Calculated properties

r2SCAN gives S at the Σ3 (111)[1-10] symmetric tilt grain boundary (coherent twin) in fcc Rh (1.33 solute atoms per nm²) (remark: this method missed its lab check) a solute segregation energy from its most stable site in bulk Rh to the most favourable segregation site (negative for exothermic segregation) of -0.08 eV.